{"compound": "wurtzite GaN alloyed with Zn and Hf at 25% and 25% of the cation sites, respectively", "system": "stress-free, one quasi-random Ga24Zn12Hf12N48 cell", "method": "r2SCAN+rVV10", "cell volume per cation [Å^3]": 24.61, "ratio of lattice constants c/a": 1.576, "internal parameter u averaged over the cell": 0.3853}
{"compound": "Al₀.₆₇Sc₀.₃₃N in the zinc blende structure with calcium occupying 6.25% of the cation sites and compensating vacancies at 2.08% of the nitrogen sites", "system": "stress-free, one quasi-random Al29Sc16Ca3N47 cell", "method": "r2SCAN+rVV10", "cell volume per cation [Å^3]": 24.13}
{"compound": "polar Pca2₁ ZrO₂ with cation-site fractions of 12.5% Al and 12.5% Nb", "system": "stress-free, one quasi-random Zr24Al4Nb4O64 cell", "method": "r2SCAN+rVV10", "cell volume per cation [Å^3]": 33.29, "mean polar displacement of the anions from their fluorite sites [Å]": 0.206}
{"compound": "tetragonal (P42/nmc) HfO2 with Pb on 3.12% of the cation sites and compensating vacancies on 1.56% of the O sites", "system": "stress-free, one quasi-random Hf31PbO63 cell", "method": "r2SCAN+rVV10", "remark": "the tetragonal cell is distorted, and is tetragonal only on average", "cell volume per cation [Å^3]": 33.27}
{"compound": "wurtzite AlN with 8.33% Sc on the cation sublattice", "system": "(0001) film at -3% biaxial strain, one quasi-random Al44Sc4N48 cell", "method": "r2SCAN+rVV10", "cell volume per cation [Å^3]": 20.46, "ratio of lattice constants c/a": 1.669, "internal parameter u averaged over the cell": 0.3746, "half the trace of the in-plane stress tensor (tensile positive) [GPa]": -14.7}
{"compound": "polar orthorhombic (Pca21) ZrO2 with Ca on 3.12% of the cation sites and compensating vacancies on 1.56% of the O sites", "system": "(001) film at 0% biaxial strain, one quasi-random Zr31CaO63 cell, uniform polarization reversal with oxygen crossing the cation planes, through Pbcm", "method": "r2SCAN+rVV10", "volume per cation at the transition state [Å^3]": 33.29, "calculated band gap (at the transition state) [eV]": 3.67}
{"compound": "wurtzite Al0.75Sc0.25N with Zn on 2.08% of the cation sites and Si on 2.08% of the cation sites", "system": "stress-free, one quasi-random Al34Sc12SiZnN48 cell, uniform polarization reversal through the layered hexagonal structure", "method": "r2SCAN+rVV10", "volume per cation at the transition state [Å^3]": 21.36, "c/a ratio in the transition-state geometry": 1.290, "calculated band gap (at the transition state) [eV]": 2.36}
{"compound": "polar Pca2₁ ZrO₂ with cation-site fractions of 6.25% La and 6.25% Nb", "system": "stress-free, one quasi-random Zr28La2Nb2O64 cell, lowest unconstrained path found for polarization reversal in 32 formula units", "method": "r2SCAN+rVV10", "volume per cation at the transition state [Å^3]": 34.64, "calculated band gap (at the transition state) [eV]": 3.72}
{"compound": "tetragonal (P42/nmc) ZrO2", "system": "clamped to the polar phase's (101) plane at +2% biaxial strain, in its own lowest orientation", "method": "r2SCAN+rVV10", "cell volume per cation [Å^3]": 34.25, "half the trace of the in-plane stress tensor (tensile positive) [GPa]": 4.5}
{"compound": "cubic rocksalt (B1) Al₀.₈₃Sc₀.₁₇N with 16.7% yttrium substitution on the cation sublattice", "system": "stress-free, one quasi-random Al32Sc8Y8N48 cell", "method": "r2SCAN+rVV10", "cell volume per cation [Å^3]": 19.98}
{"compound": "wurtzite ZnO with Cd on 50% of the cation sites", "system": "stress-free, one quasi-random Zn24Cd24O48 cell", "method": "r2SCAN+rVV10", "cell volume per cation [Å^3]": 27.35, "ratio of lattice constants c/a": 1.581, "internal parameter u averaged over the cell": 0.3860}
{"compound": "scandium-doped ZrO₂ in the polar Pca2_1 phase, Sc on 12.5% of cation sites with compensating V_O on 3.12% of O sites", "system": "stress-free, one quasi-random Zr28Sc4O62 cell, uniform polarization reversal through the tetragonal structure", "method": "r2SCAN+rVV10", "remark": "the polar phase is strongly distorted", "volume per cation at the transition state [Å^3]": 33.66, "calculated band gap (at the transition state) [eV]": 4.22}
{"compound": "calcium-doped HfO₂ in the polar Pca2_1 phase, Ca on 3.12% of cation sites with compensating V_O on 1.56% of O sites", "system": "(001) film at -2% biaxial strain, one quasi-random Hf31CaO63 cell, uniform polarization reversal through the tetragonal structure", "method": "r2SCAN+rVV10", "volume per cation at the transition state [Å^3]": 32.33, "calculated band gap (at the transition state) [eV]": 4.53}
{"compound": "cubic rocksalt (B1) ZnO with 50% magnesium substitution on the cation sublattice", "system": "stress-free, one quasi-random Zn24Mg24O48 cell", "method": "r2SCAN+rVV10", "cell volume per cation [Å^3]": 18.87}
{"compound": "nickel-doped ZrO₂ in the polar Pca2_1 phase, Ni on 6.25% of cation sites with compensating V_O on 3.12% of O sites", "system": "stress-free, one quasi-random Zr30Ni2O62 cell", "method": "r2SCAN+rVV10", "cell volume per cation [Å^3]": 33.80, "mean polar displacement of the anions from their fluorite sites [Å]": 0.232, "total spin magnetic moment per cell, from a ferromagnetic starting configuration [Bohr magnetons]": 4}
{"compound": "h-BN-like ZnO with 33.3% Sr substitution on the cation sublattice, layers constrained to be planar", "system": "stress-free, one quasi-random Zn32Sr16O48 cell", "method": "r2SCAN+rVV10", "cell volume per cation [Å^3]": 27.68, "ratio of lattice constants c/a": 1.342}
{"compound": "non-polar orthorhombic (Pbcn) Hf0.5Zr0.5O2 with Sc on 12.5% of the cation sites and Ta on 12.5% of the cation sites", "system": "stress-free, one quasi-random Hf12Zr12Sc4Ta4O64 cell", "method": "r2SCAN+rVV10", "cell volume per cation [Å^3]": 36.26}
{"compound": "nickel-doped Hf₀.₅Zr₀.₅O₂ in the polar Pca2_1 phase, Ni on 6.25% of cation sites with compensating V_O on 3.12% of O sites", "system": "stress-free, one quasi-random Hf15Zr15Ni2O62 cell, lowest unconstrained path found for polarization reversal in 32 formula units", "method": "r2SCAN+rVV10", "remark": "an electronic state is unsure", "volume per cation at the transition state [Å^3]": 33.58, "calculated band gap (at the transition state) [eV]": 1.91}
{"compound": "wurtzite AlN alloyed with Mg and Ta at 25% and 12.5% of the cation sites, respectively", "system": "(0001) film at +2% biaxial strain, one quasi-random Al30Mg12Ta6N48 cell, lowest unconstrained path found for polarization reversal in 48 formula units", "method": "r2SCAN+rVV10", "volume per cation at the transition state [Å^3]": 23.14, "c/a ratio in the transition-state geometry": 1.511, "calculated band gap (at the transition state) [eV]": 2.11}
{"compound": "wurtzite ZnO with Ga on 8.33% of the cation sites and compensating vacancies on 4.17% of the cation sites", "system": "stress-free, one quasi-random Zn42Ga4O48 cell", "method": "r2SCAN+rVV10", "cell volume per cation [Å^3]": 23.30, "ratio of lattice constants c/a": 1.604, "internal parameter u averaged over the cell": 0.3817}
{"compound": "orthorhombic Pca2₁ HfO₂", "system": "clamped to the polar phase's (101) plane at +1% biaxial strain, in its own lowest orientation", "method": "r2SCAN+rVV10", "cell volume per cation [Å^3]": 33.49, "half the trace of the in-plane stress tensor (tensile positive) [GPa]": 3.9}
{"compound": "polar Pca2₁ phase of ZrO₂ with 6.25 cat.% Ce", "system": "clamped to the polar phase's (111) plane at -3% biaxial strain, in its own lowest orientation, one quasi-random Zr30Ce2O64 cell", "method": "r2SCAN+rVV10", "cell volume per cation [Å^3]": 33.28, "half the trace of the in-plane stress tensor (tensile positive) [GPa]": -12.4}
{"compound": "wurtzite GaN with La on 8.33% of the cation sites", "system": "(0001) film at +3% biaxial strain, one quasi-random Ga44La4N48 cell", "method": "r2SCAN+rVV10", "cell volume per cation [Å^3]": 24.99, "ratio of lattice constants c/a": 1.541, "internal parameter u averaged over the cell": 0.3868, "half the trace of the in-plane stress tensor (tensile positive) [GPa]": 10.0}
{"compound": "Lu/Ta co-doped tetragonal HfO₂ (P42/nmc) with 6.25% Lu and 6.25% Ta on the cation sites", "system": "stress-free, one quasi-random Hf28Lu2Ta2O64 cell", "method": "r2SCAN+rVV10", "remark": "the tetragonal cell is distorted, and is tetragonal only on average", "cell volume per cation [Å^3]": 33.22}
{"compound": "magnesium-doped HfO₂ in the polar Pca2_1 phase, Mg on 3.12% of cation sites with compensating V_O on 1.56% of O sites", "system": "(111) film at +2% biaxial strain, one quasi-random Hf31MgO63 cell, lowest unconstrained path found for polarization reversal in 32 formula units", "method": "r2SCAN+rVV10", "volume per cation at the transition state [Å^3]": 33.70, "calculated band gap (at the transition state) [eV]": 4.46}
{"compound": "wurtzite GaN with Zn on 4.17% of the cation sites and O on 4.17% of the anion sites", "system": "stress-free, one quasi-random Ga46Zn2N46O2 cell, uniform polarization reversal through the layered hexagonal structure", "method": "r2SCAN+rVV10", "volume per cation at the transition state [Å^3]": 22.24, "c/a ratio in the transition-state geometry": 1.424, "calculated band gap (at the transition state) [eV]": 1.83}
{"compound": "wurtzite GaN with Sc on 16.7% of the cation sites", "system": "stress-free, one quasi-random Ga40Sc8N48 cell, uniform polarization reversal through the layered hexagonal structure", "method": "r2SCAN+rVV10", "volume per cation at the transition state [Å^3]": 22.75, "c/a ratio in the transition-state geometry": 1.364, "calculated band gap (at the transition state) [eV]": 1.97}
{"compound": "polar Pca2₁ ZrO₂ with cation-site fractions of 6.25% Sc and 6.25% Nb", "system": "stress-free, one quasi-random Zr28Sc2Nb2O64 cell", "method": "r2SCAN+rVV10", "cell volume per cation [Å^3]": 33.63, "mean polar displacement of the anions from their fluorite sites [Å]": 0.286}
{"compound": "polar Pca2₁ phase of HfO₂ with 6.25 cat.% Si", "system": "(111) film at +2% biaxial strain, one quasi-random Hf30Si2O64 cell, uniform polarization reversal with the polar and spacer layers swapping roles", "method": "r2SCAN+rVV10", "remark": "the polar phase is strongly distorted; another path to the same state is lower", "volume per cation at the transition state [Å^3]": 34.55, "calculated band gap (at the transition state) [eV]": 5.26}
{"compound": "wurtzite Zn₀.₆₇Mg₀.₃₃O:Al with 8.33% cation-site substitution and 4.17% of cation sites vacant for charge compensation", "system": "stress-free, one quasi-random Zn26Mg16Al4O48 cell", "method": "r2SCAN+rVV10", "cell volume per cation [Å^3]": 22.94, "ratio of lattice constants c/a": 1.572, "internal parameter u averaged over the cell": 0.3944}
{"compound": "polar orthorhombic (space group No. 29) Hf₀.₅Zr₀.₅O₂ co-substituted with Al (6.25% of cation sites) and Ce (3.12% of cation sites) plus compensating O-site vacancies (1.56% of O sites)", "system": "stress-free, one quasi-random Zr15Hf14Al2CeO63 cell, uniform polarization reversal with the polar and spacer layers swapping roles", "method": "r2SCAN+rVV10", "volume per cation at the transition state [Å^3]": 33.50, "calculated band gap (at the transition state) [eV]": 2.05}
{"compound": "orthorhombic Pca2₁ Hf₀.₅Zr₀.₅O₂", "system": "(111) film at -2% biaxial strain, one quasi-random Hf16Zr16O64 cell, lowest unconstrained path found for polarization reversal in 32 formula units", "method": "r2SCAN+rVV10", "volume per cation at the transition state [Å^3]": 32.93, "calculated band gap (at the transition state) [eV]": 4.67}